DFT results

gas-phase reaction ZrCl3(NMe2) → ZrCl2(NMe2) + Cl by ωB97M(2)//PBE0-D3(BJ) (remark: not checked against measurements) -> bond dissociation enthalpy at 298 K 486.2 kJ/mol
the gas-phase reaction Al(NMe2)3 → Al(NMe2)2 + NMe2 by r²SCAN-D4//PBE0-D3(BJ) (remark: not checked against measurements) -> bond dissociation enthalpy at 298 K 353.9 kJ/mol
gas-phase reaction Hf(NMe2)4(NMe3) → Hf(NMe2)4 + NMe3 by ωB97M-V//PBE0-D3(BJ) (remark: not checked against measurements) -> bond dissociation enthalpy at 298 K 44.8 kJ/mol, Gibbs energy of reaction at 298 K and 1 bar -11 kJ/mol, Gibbs energy of reaction at 500 K and 1 bar -48 kJ/mol, Gibbs energy of reaction at 700 K and 1 bar -84 kJ/mol
gas-phase reaction CH3F → CH3 + F by PBE0-D3(BJ) -> bond dissociation enthalpy at 298 K 450.9 kJ/mol, reaction entropy at 298 K and 1 bar 131 J/(mol K)
gas-phase reaction SnMe(NH2)3 → SnMe(NH2)2 + NH2 by ωB97M-V//PBE0-D3(BJ) (remark: not checked against measurements) -> bond dissociation enthalpy at 298 K 312.2 kJ/mol, Gibbs energy of reaction at 298 K and 1 bar 262 kJ/mol, Gibbs energy of reaction at 500 K and 1 bar 228 kJ/mol, Gibbs energy of reaction at 700 K and 1 bar 195 kJ/mol
gas-phase reaction PdI → Pd + I by PBE0-D3(BJ) (remark: not checked against measurements) -> bond dissociation enthalpy at 298 K 203.5 kJ/mol, reaction entropy at 298 K and 1 bar 79 J/(mol K)
the gas-phase reaction SnMe2(OH)2 → SnMe2(OH) + OH by PBE0-D3(BJ) (remark: not checked against measurements) -> bond dissociation enthalpy at 298 K 382.7 kJ/mol, reaction entropy at 298 K and 1 bar 157 J/(mol K)
gas-phase reaction CrCl2 → CrCl + Cl by ωB97M-V//PBE0-D3(BJ) -> bond dissociation enthalpy at 298 K 370.3 kJ/mol, Gibbs energy of reaction at 298 K and 1 bar 337 kJ/mol, Gibbs energy of reaction at 500 K and 1 bar 314 kJ/mol, Gibbs energy of reaction at 700 K and 1 bar 290 kJ/mol
gas-phase reaction InBr3(NH3) → InBr3 + NH3 by PBE0-D3(BJ) (remark: this method missed its lab check) -> bond dissociation enthalpy at 298 K 110.7 kJ/mol, reaction entropy at 298 K and 1 bar 132 J/(mol K)
gas-phase reaction TiCl(NMe2)3 → TiCl(NMe2)2 + NMe2 by PBE0-D3(BJ) (remark: not checked against measurements) -> bond dissociation enthalpy at 298 K 315.6 kJ/mol, reaction entropy at 298 K and 1 bar 208 J/(mol K)
gas-phase reaction Sc(iBu)3 → Sc(iBu)2 + iBu by r²SCAN-D4//PBE0-D3(BJ) (remark: not checked against measurements) -> bond dissociation enthalpy at 298 K 279.3 kJ/mol
gas-phase reaction Ca(NH2)2 → Ca(NH2) + NH2 by CCSD(T)//PBE0-D3(BJ) (remark: not checked against measurements) -> bond dissociation enthalpy at 298 K 318.9 kJ/mol
gas-phase reaction SnCl4(thf) → SnCl4 + THF, thf: tetrahydrofuran by ωB97M-V//PBE0-D3(BJ) (remark: not checked against measurements) -> bond dissociation enthalpy at 298 K 54.4 kJ/mol, Gibbs energy of reaction at 298 K and 1 bar 7 kJ/mol, Gibbs energy of reaction at 500 K and 1 bar -26 kJ/mol, Gibbs energy of reaction at 700 K and 1 bar -59 kJ/mol
gas-phase reaction SeH(SMe) → SeH + SMe by r²SCAN-D4//PBE0-D3(BJ) (remark: not checked against measurements) -> bond dissociation enthalpy at 298 K 227.3 kJ/mol
gas-phase reaction TaBr5 → TaBr4 + Br by ωB97M-V//PBE0-D3(BJ) -> bond dissociation enthalpy at 298 K 248.7 kJ/mol, Gibbs energy of reaction at 298 K and 1 bar 205 kJ/mol, Gibbs energy of reaction at 500 K and 1 bar 176 kJ/mol, Gibbs energy of reaction at 700 K and 1 bar 148 kJ/mol
gas-phase reaction Si(OEt)4 → Si(OEt)3 + OEt by ωB97M(2)//PBE0-D3(BJ) (remark: not checked against measurements) -> bond dissociation enthalpy at 298 K 521.7 kJ/mol